Simulation summary

rhombohedral Cd2InO6Sb (R3, #146), +1.5% [0001] uniaxial strain by DFT (r2SCAN) -> cell volume per atom 13 A^3/atom